Computed values

[PBEsol] CaRhF6 (R-3, no. 148), point defect Sb_{Ca}, substitution level 1/4: electronic density of states near the Fermi level (within about 0.4 eV) = 0.586 states/eV per atom, DOS spin polarization near E_F = -50.60 %, net spin magnetisation per cell = 2.999 μ_B, highest spin moment of any atom = 0.558 μ_B
[rVV10] PdNb2S2Se4 (C2/m, no. 12): electronic density of states near the Fermi level (within about 0.4 eV) = 0.222 states/eV per atom
[HSE06] Ca4MgAu (F-43m), In substituting for Mg, 1 in 4: electronic density of states near the Fermi level (within about 0.4 eV) = 0.681 states/eV per atom
[PBEsol] LaCu4P3 (P4/mmm, no. 123), point defect O_{P} (4-fold site), substitution level 1/12: electronic density of states near the Fermi level (within about 0.4 eV) = 0.333 states/eV per atom
[PBEsol] Mg4Ta3TiN8 (R-3m, no. 166), point defect V_{Ta}^{0}, 32 atoms/cell: electronic density of states near the Fermi level (within about 0.4 eV) = 0.208 states/eV per atom
[LDA] phi-AgIn2 (I4/mcm, no. 140): electronic density of states near the Fermi level (within about 0.4 eV) = 0.388 states/eV per atom
[r2SCAN+SOC] Ru3Pt4NiAl4 (Cm), neutral Pt-on-Al antisite (next to 4 Pt and 3 Ru), 36-atom cell: electronic density of states near the Fermi level (within about 0.4 eV) = 0.673 states/eV per atom
[r2SCAN] Pd12NiSn3 (P4/mmm, no. 123): electronic density of states near the Fermi level (within about 0.4 eV) = 0.804 states/eV per atom
[PBEsol] ruthenium metal (R-3m, no. 166), point defect V_{Ru}^{0} (site 2 of 2), 36 atoms/cell: electronic density of states near the Fermi level (within about 0.4 eV) = 0.914 states/eV per atom
[r2SCAN+SOC] niobium digermanide (P3212, no. 153), point defect Mo_{Nb}, substitution level 1/9: electronic density of states near the Fermi level (within about 0.4 eV) = 0.332 states/eV per atom
[r2SCAN+D3(BJ)] ScAu2Al (Fm-3m), neutral Al vacancy, 32-atom cell: electronic density of states near the Fermi level (within about 0.4 eV) = 0.419 states/eV per atom
[rev-vdW-DF2] NbSn2PtSe8 (P2/m, no. 10): electronic density of states near the Fermi level (within about 0.4 eV) = 0.403 states/eV per atom
[r2SCAN] Sc2TeSe (P63/mmc, no. 194), point defect Cl_{Te}, substitution level 1/8: electronic density of states near the Fermi level (within about 0.4 eV) = 0.506 states/eV per atom
[r2SCAN+rVV10] CrFe2GaC (P4/mmm, no. 123): electronic density of states near the Fermi level (within about 0.4 eV) = 0.669 states/eV per atom, DOS spin polarization near E_F = -30.29 %, highest spin moment of any atom = 2.200 μ_B
[HSE06] CaMg3Zn8 (Cm, no. 8), point defect V_{Mg}^{0} (next to 4 Mg and 12 Zn), 36 atoms/cell: electronic density of states near the Fermi level (within about 0.4 eV) = 0.266 states/eV per atom
[HSE06] TaMo3 (P4/mmm), neutral Mo vacancy (next to 4 Mo and 4 Ta), 32-atom cell: electronic density of states near the Fermi level (within about 0.4 eV) = 0.503 states/eV per atom
[HSE06] NaSrRu2O6 (Pmc21, no. 26): electronic density of states near the Fermi level (within about 0.4 eV) = 0.103 states/eV per atom, highest spin moment of any atom = 1.482 μ_B
[r2SCAN+SOC] Ir2AuZn4 (Cmmm, no. 65): electronic density of states near the Fermi level (within about 0.4 eV) = 0.306 states/eV per atom
[PBEsol] Ru2CoNi3Al6 (P4mm, no. 99): electronic density of states near the Fermi level (within about 0.4 eV) = 0.450 states/eV per atom
[PBEsol] TiCr3C2Si2 (P3m1), N substituting for C (next to 3 Cr and 3 Ti), 1 in 8: electronic density of states near the Fermi level (within about 0.4 eV) = 0.784 states/eV per atom, DOS spin polarization near E_F = 4.30 %, net spin magnetisation per cell = 3.338 μ_B, highest spin moment of any atom = 0.529 μ_B
[rSCAN] dihafnium sulfide (P63/mmc, no. 194): electronic density of states near the Fermi level (within about 0.4 eV) = 0.433 states/eV per atom
[HSE06] ScAu8Ag2 (C2/m, no. 12): electronic density of states near the Fermi level (within about 0.4 eV) = 0.233 states/eV per atom
[MS-B86bl] Cs2IrClBr5 (I4mm): electronic density of states near the Fermi level (within about 0.4 eV) = 0.628 states/eV per atom, DOS spin polarization near E_F = -41.48 %, highest spin moment of any atom = 0.617 μ_B
[PBEsol] LaRhSi (P213): electronic density of states near the Fermi level (within about 0.4 eV) = 0.471 states/eV per atom